formula; symmetry; system; theory; remark; ⁸⁹Y isotropic hyperfine coupling constant [MHz]; Y-89 axial HFCC b (A∥ = a_iso + 2b) [MHz]
cubic yttrium oxide; Ia-3; complex of substitutional germanium on the yttrium site and substitutional nitrogen on the oxygen site (GeY–NO), charge -1, spin 1/2, on the Y site with 6 O at a mean 2.28 Å, about C1 symmetry, nucleus: Y with 5 O at 2.24 to 2.35 Å and 1 N at 2.30 Å, 3.64 Å from the atom with the most spin; DD-PBE0 on HSE06 geometries; "this charge is never the stable one; the isotropic part lacks core polarization"; -15.0; -1.07